* Cu3SiO4 [I-42m]: r2SCAN+U cell volume per atom 11.1 Å³ per atom
* CuCr2Te4 [Fd-3m]: r²SCAN cell volume per atom 25.1 Å³ per atom